r²SCAN gives Pb_Mg in periclase (MgO) (total magnetic moment 1 μB for q = +1 and 0 μB for q = 0) (remark: such barriers missed their lab check, and real ones can be far lower) a classical capture barrier from the configuration-coordinate curves (electron capture at charge +1) of 0.99 eV, a Marcus capture barrier (electron capture at charge +1) of 1.08 eV, a classical capture barrier from the configuration-coordinate curves (hole capture at charge 0) of 0.43 eV and a Marcus capture barrier (hole capture at charge 0) of 0.34 eV.

HSE06 predicts that N on O's site in cubic Y2O3 (Ia-3) (net spin 1 μB at charge 0 and 0 μB at charge -1) (remark: such barriers missed their lab check, and real ones can be far lower) has a classical capture barrier from the configuration-coordinate curves (electron capture at charge 0) of 1.08 eV and a Marcus capture barrier (electron capture at charge 0) of 1.06 eV.

DD-r2SCAN predicts that V_Hf in ZrHfO₄ (Pc) (total magnetic moment 1 μB for q = -1 and 0 μB for q = -2) (remark: such barriers missed their lab check, and real ones can be far lower) has a classical capture barrier from the configuration-coordinate curves (electron capture at charge -1) of 1.16 eV and a Marcus capture barrier (electron capture at charge -1) of 0.99 eV.

DD-r2SCAN gives N_O in anatase (TiO₂) (μ_tot(q = +3) = 2 μB, μ_tot(q = +2) = 1 μB, q = +2 in a metastable atomic configuration) (remark: one charge is never the lowest (negative U); one vibration describes it poorly; the host also self-traps holes; such barriers missed their lab check, and real ones can be far lower) a classical capture barrier from the configuration-coordinate curves (hole capture at charge +2) of 0.21 eV and a Marcus capture barrier (hole capture at charge +2) of 0.12 eV.

DD-r2SCAN predicts that W on Hf's site in HfO2 (Pca21) (net spin 1 μB at charge +1 and 2 μB at charge 0) (remark: such barriers missed their lab check, and real ones can be far lower) has a classical capture barrier from the configuration-coordinate curves (electron capture at charge +1) of 1.28 eV, a Marcus capture barrier (electron capture at charge +1) of 1.22 eV and a Marcus capture barrier (hole capture at charge 0) of 1.85 eV.

HSE06 gives Al_As in zinc-blende AlAs (total magnetic moment 2 μB for q = 0 and 1 μB for q = -1) (remark: from an extrapolated curve; such barriers missed their lab check, and real ones can be far lower) a classical capture barrier from the configuration-coordinate curves (electron capture at charge 0) of 0.39 eV and a classical capture barrier from the configuration-coordinate curves (hole capture at charge -1) of 0.58 eV.

r²SCAN predicts that the N_O-V_Ga complex in monoclinic Ga₂O₃ (Ga site with 4 O neighbours at a mean 1.84 Å and O site with 3 Ga neighbours at a mean 1.87 Å, magnetic moment 0 μ_B at q = -2 and 1 μ_B at q = -3) (remark: one charge is never the lowest (negative U); a lower electronic state was found; the pair isn't bound at some charges; one vibration describes it poorly; such barriers missed their lab check, and real ones can be far lower) has a classical capture barrier from the configuration-coordinate curves (electron capture at charge -2) of 0.48 eV.

DD-r2SCAN predicts that Ag on Zn's site next to a vacancy of O in wurtzite ZnO (P63mc) (net spin 1 μB at charge 0 and 0 μB at charge -1) (remark: one charge is never the lowest (negative U); such barriers missed their lab check, and real ones can be far lower) has a classical capture barrier from the configuration-coordinate curves (electron capture at charge 0) of 0.04 eV, a Marcus capture barrier (electron capture at charge 0) of 0.04 eV, a classical capture barrier from the configuration-coordinate curves (hole capture at charge -1) of 0.73 eV and a Marcus capture barrier (hole capture at charge -1) of 0.47 eV.

DD-r2SCAN gives Fe_Hf in tetragonal HfSiO₄ (I4₁/amd) (μ_tot(q = +1) = 7 μB, μ_tot(q = 0) = 6 μB, q = 0 in a metastable atomic configuration) (remark: the carrier changes its orbital on the way; from an extrapolated curve; such barriers missed their lab check, and real ones can be far lower) a classical capture barrier from the configuration-coordinate curves (hole capture at charge 0) of 0.01 eV and a Marcus capture barrier (hole capture at charge 0) of 0.01 eV.

HISS predicts that Bi_In in zinc-blende InP (F4̄3m) (total magnetic moment 1 μB for q = +1 and 0 μB for q = 0) (remark: such barriers missed their lab check, and real ones can be far lower) has a classical capture barrier from the configuration-coordinate curves (electron capture at charge +1) of 0.49 eV, a Marcus capture barrier (electron capture at charge +1) of 0.56 eV, a classical capture barrier from the configuration-coordinate curves (hole capture at charge 0) of 1.25 eV and a Marcus capture barrier (hole capture at charge 0) of 0.93 eV.

HSE06 gives B_Be in wurtzite BeO (total magnetic moment 0 μB for q = +1 and 1 μB for q = 0) (remark: one charge is never the lowest (negative U); one vibration describes it poorly; from an extrapolated curve; such barriers missed their lab check, and real ones can be far lower) a classical capture barrier from the configuration-coordinate curves (electron capture at charge +1) of 0.48 eV, a Marcus capture barrier (electron capture at charge +1) of 0.32 eV and a Marcus capture barrier (hole capture at charge 0) of 1.34 eV.

r²SCAN gives P on Si's site next to a vacancy of Si in 4H-SiC (P63mc) (on the hexagonal site of Si and the quasi-cubic site of Si, net spin 3 μB at charge 0 and 2 μB at charge -1, in a metastable form at charge -1) (remark: the spin is unsure; such barriers missed their lab check, and real ones can be far lower) a classical capture barrier from the configuration-coordinate curves (electron capture at charge 0) of 0.89 eV, a Marcus capture barrier (electron capture at charge 0) of 0.78 eV, a classical capture barrier from the configuration-coordinate curves (hole capture at charge -1) of 1.46 eV and a Marcus capture barrier (hole capture at charge -1) of 1.33 eV.

DD-r2SCAN gives a vacancy of Cd in zinc-blende CdTe (F-43m) (net spin 0 μB at charge 0 and 1 μB at charge -1) (remark: one charge is never the lowest (negative U); one vibration describes it poorly; such barriers missed their lab check, and real ones can be far lower) a classical capture barrier from the configuration-coordinate curves (electron capture at charge 0) of 0.05 eV.

r²SCAN predicts that Co on La's site in hexagonal La2O3 (P-3m1) (net spin 4 μB at charge 0 and 3 μB at charge -1) (remark: such barriers missed their lab check, and real ones can be far lower) has a classical capture barrier from the configuration-coordinate curves (electron capture at charge 0) of 0.53 eV and a Marcus capture barrier (electron capture at charge 0) of 0.44 eV.

HSE06 gives Mn on B's site in BN (F-43m) (net spin 2 μB at charge +2 and 1 μB at charge +1) (remark: such barriers missed their lab check, and real ones can be far lower) a classical capture barrier from the configuration-coordinate curves (hole capture at charge +1) of 0.00 eV and a Marcus capture barrier (hole capture at charge +1) of 0.00 eV.

DD-r2SCAN gives the Al_Si-As_Si complex in alpha-quartz SiO₂ (P3₂21) (total magnetic moment 1 μB for q = -1 and 0 μB for q = -2) (remark: one charge is never the lowest (negative U); the pair isn't bound at some charges; such barriers missed their lab check, and real ones can be far lower) a classical capture barrier from the configuration-coordinate curves (electron capture at charge -1) of 0.18 eV and a Marcus capture barrier (electron capture at charge -1) of 0.25 eV.

HISS gives the O_N-V_Ga complex in wurtzite GaN (P6₃mc) (total magnetic moment 1 μB for q = -1 and 0 μB for q = -2) (remark: such barriers missed their lab check, and real ones can be far lower) a classical capture barrier from the configuration-coordinate curves (electron capture at charge -1) of 0.34 eV, a Marcus capture barrier (electron capture at charge -1) of 0.38 eV and a Marcus capture barrier (hole capture at charge -2) of 0.82 eV.

HISS gives the Al_Si-Zn_Si complex in diamond cubic Si (total magnetic moment 1 μB for q = 0 and 0 μB for q = -1) (remark: such barriers missed their lab check, and real ones can be far lower) a classical capture barrier from the configuration-coordinate curves (electron capture at charge 0) of 1.23 eV.

HISS gives the V_N-Hᵢ complex in beta-Si₃N₄ (N site surrounded by 3 Si atoms averaging 1.73 Å away, m_tot(q = +1) = 1 μB, m_tot(q = 0) = 0 μB, q = 0 not in its ground-state configuration) (remark: one charge is never the lowest (negative U); a lower electronic state was found; such barriers missed their lab check, and real ones can be far lower) a classical capture barrier from the configuration-coordinate curves (electron capture at charge +1) of 1.53 eV, a Marcus capture barrier (electron capture at charge +1) of 1.13 eV, a classical capture barrier from the configuration-coordinate curves (hole capture at charge 0) of 0.15 eV and a Marcus capture barrier (hole capture at charge 0) of 0.08 eV.

DD-r2SCAN gives Taᵢ in α-Al₂O₃ (μ_tot(q = -1) = 2 μB, μ_tot(q = -2) = 1 μB, q = -2 in a metastable atomic configuration) (remark: one charge is never the lowest (negative U); the spin is unsure; such barriers missed their lab check, and real ones can be far lower) a classical capture barrier from the configuration-coordinate curves (electron capture at charge -1) of 0.11 eV and a Marcus capture barrier (electron capture at charge -1) of 0.10 eV.

r²SCAN predicts that the Sn_In-V_In complex in c-In₂O₃ (6-fold O-coordinated In site (mean distance 2.18 Å) and 6-fold O-coordinated In site (mean distance 2.19 Å), total magnetic moment 2 μB for q = +2 and 1 μB for q = +1) (remark: one charge would lose its carrier to a band; the host also self-traps holes; such barriers missed their lab check, and real ones can be far lower) has a classical capture barrier from the configuration-coordinate curves (hole capture at charge +1) of 0.15 eV.

r²SCAN gives Co_Al in rhombohedral AlLaO₃ (μ_tot(q = 0) = 2 μB, μ_tot(q = -1) = 3 μB, q = 0 in a metastable atomic configuration) (remark: a lower electronic state was found; such barriers missed their lab check, and real ones can be far lower) a classical capture barrier from the configuration-coordinate curves (electron capture at charge 0) of 0.56 eV, a Marcus capture barrier (electron capture at charge 0) of 0.61 eV, a classical capture barrier from the configuration-coordinate curves (hole capture at charge -1) of 0.17 eV and a Marcus capture barrier (hole capture at charge -1) of 0.13 eV.

HISS predicts that Tc_Al in w-AlN (μ_tot(q = 0) = 4 μB, μ_tot(q = -1) = 5 μB, q = 0 in a metastable atomic configuration) (remark: from an extrapolated curve; such barriers missed their lab check, and real ones can be far lower) has a classical capture barrier from the configuration-coordinate curves (hole capture at charge -1) of 2.33 eV.

HSE06 gives V_Zn in cubic ZnTe (F4̄3m) (total magnetic moment 1 μB for q = -1 and 0 μB for q = -2) (remark: from an extrapolated curve; such barriers missed their lab check, and real ones can be far lower) a classical capture barrier from the configuration-coordinate curves (hole capture at charge -2) of 0.33 eV and a Marcus capture barrier (hole capture at charge -2) of 0.20 eV.